Computed values

## 4H-SiC (space group P63mc, no. 186), Au_Si, Si_h site, net magnetic moment 2 μB when the charge is -1 and 1 μB when it is -2
HISS + one-dimensional multiphonon theory with HSE06 coupling results
remark: from an extrapolated curve; other routes probably dominate; such values missed their lab check badly, and real capture can be far faster
direct multiphonon capture cross-section at 300 K (electron capture at charge -1): 4.8e-22 cm²

## monoclinic HfO2 (space group P21/c, no. 14), Ir_Hf, total spin moment of 0 μB in the -1 charge state and 1 μB in the -2 charge state
r2SCAN + one-dimensional multiphonon theory with HSE06 coupling results
remark: a lower electronic state was found; one charge is never the lowest (negative U); the carrier changes its orbital on the way; one vibration describes it poorly; from an extrapolated curve; such values missed their lab check badly, and real capture can be far faster
direct multiphonon capture cross-section at 300 K (electron capture at charge -1): 6.4e-24 cm²

## GaN, Mo_i, total magnetic moment 0 μB for q = +4 and 1 μB for q = +3, metastable configuration at q = +3
HSE06 + one-dimensional multiphonon theory results
remark: from an extrapolated curve; other routes probably dominate; such values missed their lab check badly, and real capture can be far faster
direct multiphonon capture cross-section at 300 K (electron capture at charge +4): 1.5e-18 cm²
direct multiphonon capture cross-section at 150 K (electron capture at charge +4): 2.7e-19 cm²
direct multiphonon capture cross-section at 450 K (electron capture at charge +4): 7.3e-18 cm²
direct multiphonon capture coefficient at 300 K (electron capture at charge +4): 4e-11 cm³/s
activation energy of the capture cross-section near 300 K (electron capture at charge +4): 0.09 eV

## diamond cubic Si (space group Fd-3m), interstitial Hf, net spin 3 μB at charge +1 and 2 μB at charge 0
r2SCAN + one-dimensional multiphonon theory with HSE06 coupling results
remark: the spin is unsure; from an extrapolated curve; other routes probably dominate; such values missed their lab check badly, and real capture can be far faster
direct multiphonon capture cross-section at 300 K (electron capture at charge +1): 2e-14 cm²

## β-Si3N4, (H_i + O_i) complex, total magnetic moment 1 μB for q = -2 and 0 μB for q = -3, metastable configuration at q = -2
DD-r2SCAN + one-dimensional multiphonon theory with HSE06 coupling results
remark: one charge is never the lowest (negative U); the pair isn't bound at some charges; the repulsion is overstated; such values missed their lab check badly, and real capture can be far faster
direct multiphonon capture cross-section at 300 K (electron capture at charge -2): 4.1e-24 cm²